First-principles data

Compound & Symmetry & System & Theory & Remark & ΔE$_f$ [eV per atom] & lab value \\
\hline
MgSiV2O8 & Amm2 & - & PBEsol & doubtful: it includes the strain energy of another functional's geometry & -2.33 & - \\
HfWC$_2$ & P3m1 & - & PBE & - & -0.03 & - \\
Gd$_3$Cu$_4$Ga$_4$ & Cm & - & PBE+U & - & -0.37 & - \\
PbHg$_2$Zn$_2$O$_5$ & C2/m & - & PBE & - & -0.68 & - \\
AgSn & P-6m2 & - & PET-OMat-S (machine-learned potential) & - & 0.07 & - \\
Ta$_3$V$_7$Ge$_6$ & P$\bar{6}$2m & - & SCAN & doubtful: it includes the strain energy of another functional's geometry & -0.45 & - \\
CoIr$_3$Ni$_2$Si$_3$ & P3m1 & - & MACE-MPA-0 (machine-learned potential) & - & -0.22 & - \\
TaSSe & P$\bar{6}$m2 & - & rev-vdW-DF2 & - & -1.05 & - \\
PtZnGe$_2$ & P$\bar{3}$m1 & - & PET-OMAD-S (machine-learned potential) & - & -0.22 & - \\
HfCrCN & P3m1 & - & r2SCAN & doubtful: it includes the strain energy of another functional's geometry & -0.44 & - \\
HfZr$_3$N$_4$ & P$\bar{3}$m1 & P$\bar{3}$m1 chemical order, 12% hetero-pairs & PET-OMat-S (machine-learned potential) & - & -1.77 & - \\
Bi$_2$ScAlO$_6$ & P$\bar{6}$m2 & - & MACE-MPA-0 (machine-learned potential) & - & -2.28 & - \\
HfTi$_5$Si$_6$ & Pmmm & - & rSCAN & doubtful: it includes the strain energy of another functional's geometry & -0.51 & - \\
IrNi$_3$GeSi$_3$ & Pm & - & PBE & - & -0.49 & - \\
TiGeO$_4$ & Pmn2$_1$ & - & r2SCAN & doubtful: it includes the strain energy of another functional's geometry & -2.59 & - \\
MoW$_2$S$_9$ & Cmmm & - & PBEsol & - & -0.08 & - \\
NbMo$_3$S$_7$Se & P3m1 & - & BLYP & doubtful: it includes the strain energy of another functional's geometry & -0.75 & - \\
CoNi$_3$SiGe$_3$ & Pm & - & PBEsol & - & -0.42 & - \\
W$_2$SSe$_3$ & P3m1 & - & MACE-MPA-0 (machine-learned potential) & doubtful: it includes the strain energy of another functional's geometry & -0.58 & - \\
AgCuTl$_2$S$_4$ & I$\bar{4}$ & - & LDA & doubtful: it includes the strain energy of another functional's geometry & -0.28 & - \\
wurtzite CdS & - & - & r2SCAN+D3(BJ) & - & -0.85 & formation enthalpy -34.5 kcal/mol, or -0.748 eV/atom (α, wurtzite, 298 K) \\
PbSnTi$_2$O$_6$ & P4/mmm & - & PBEsol & - & -2.32 & - \\
TaMo2 & Fmmm & - & r2SCAN & doubtful: it includes the strain energy of another functional's geometry & -0.09 & - \\
TaNbRu$_2$ & P4/mmm & - & PBE & doubtful: it includes the strain energy of another functional's geometry & -0.23 & - \\
BiRuO$_3$ & R3c & - & PBEsol & - & -1.04 & - \\
Ge$_2$V$_2$Te$_5$ & P3m1 & - & r2SCAN+rVV10 & doubtful: it includes the strain energy of another functional's geometry & -0.24 & - \\
Ti3Se2O4 & C2 & - & LDA & doubtful: it includes the strain energy of another functional's geometry & -2.35 & - \\
Sn$_2$Pb$_5$Si & R3m & - & rVV10 & doubtful: it includes the strain energy of another functional's geometry & 0.31 & - \\
HfTiCl$_8$ & P2 & - & LDA & doubtful: it includes the strain energy of another functional's geometry & -1.90 & - \\
ZrHfNbN$_3$ & Imm2 & - & PBE & - & -1.59 & - \\
BaSnHfZrO$_6$ & R3m & - & PBE & - & -2.90 & - \\
NaTiAs & P4/nmm & - & revPBE & - & -0.58 & - \\